First-principles data

| Formula | Case | Functional | Remark | Result |
|---|---|---|---|---|
| the aqueous cleavage of the Si-O bond of Si(OH)2F-OSi(OH)3 (a cluster model of SiO2) by water | 3 further explicit waters, in pure water, associative path | PBE0-D3(BJ)/SMD//B3LYP-D4 | this method missed its lab check | free energy of the pre-reaction complex with respect to the isolated reactants at 25 °C -5.9 kJ/mol; activation free energy from the separated reactants to the first transition state (Si–O bond formation) at 25 °C 34.3 kJ/mol; Gibbs free energy of the first intermediate (adduct) relative to the separated reactants at 25 °C 28.6 kJ/mol; ΔG(IM2) relative to isolated reactants (adduct, T = 25 °C) 44.0 kJ/mol; Gibbs energy of the third reaction intermediate (adduct) minus the summed Gibbs energies of the individual reactants at 25 °C 48.4 kJ/mol; ΔG(isolated reactants → Si–O cleavage TS4) at 25 °C 50.1 kJ/mol |
| baddeleyite-type HfO2 | arsenic replacing oxygen, charge +2, spin 1/2, on the O site with 3 Hf at a mean 2.08 Å, about C1 symmetry, nucleus: O with 3 Hf at 2.03 to 2.14 Å, 2.67 Å from the atom with the most spin | r2SCAN on HSE06 geometries | this charge is never the stable one; in a test radical the isotropic part was over 25% off the all-electron value | a_iso(¹⁷O) -16.7 MHz; axial component of the ¹⁷O hyperfine tensor, (A∥ − A_iso)/2 -6.75 MHz |